According to PET-OMat-S (machine-learned potential), SnGeC3 [R3m] has an elastic constant C11 of 163.1 GPa, an elastic constant C12 of 170.4 GPa, an elastic constant C13 of 66.94 GPa, an elastic constant C33 of 362.6 GPa and an elastic constant C44 of 56.96 GPa.

At the HSE06@PBE level, a two-dimensional (2D) nanosheet of ZrPtS₄ (uniaxial strain of +2% in the sheet plane, transverse to the shortest primitive vector, no Poisson relaxation) shows an ionization energy of 6.52 eV.